Simulation summary

DFT-HSE06 predicts that SrCu (space group R-3m) has a calculated band gap of 0.00 eV.